InGaZnO4 (amorphous), In atom (bonded to 5 O; 3.04 Å from the defect) at interstitial H (charge +1; as a hydroxyl; nearest metals Ga at 2.3 Å, In at 2.7 Å, In at 2.8 Å, Ga at 2.8 Å and In at 3.0 Å) by r²SCAN (remark: such values missed their lab check, which had only other elements; a learned potential made the glass) → ¹¹⁵In quadrupole coupling C_Q (eQV_zz/h) 280 MHz, asymmetry ηQ of the quadrupole coupling tensor 0.76